We ran DD-PBE0 on HSE06 geometries on Mg on Hf's site next to W on Hf's site in monoclinic HfO2 (P21/c) (charge -2, spin 1, about C1 symmetry) and found that its combined contribution of all hafnium atoms to the net spin magnetisation is 0.07 electrons, its combined contribution of all magnesium atoms to the net spin magnetisation is 0.00 electrons, its combined contribution of all oxygen atoms to the net spin magnetisation is 0.44 electrons and its combined contribution of all tungsten atoms to the net spin magnetisation is 1.49 electrons.
We ran DD-PBE0 on HSE06 geometries on Si on Hf's site next to a vacancy of O in HfZrO4 (Pc) (polar orthorhombic phase, Hf and Zr in alternate (001) planes, charge +1, spin 1/2, on the O site with 2 Hf and 2 Zr at a mean 2.19 Å, about C1 symmetry) (remark: this charge is never the stable one) and found that its combined contribution of all hafnium atoms to the net spin magnetisation is 0.28 electrons, its combined contribution of all oxygen atoms to the net spin magnetisation is 0.30 electrons, its combined contribution of all silicon atoms to the net spin magnetisation is 0.00 electrons and its combined contribution of all zirconium atoms to the net spin magnetisation is 0.41 electrons.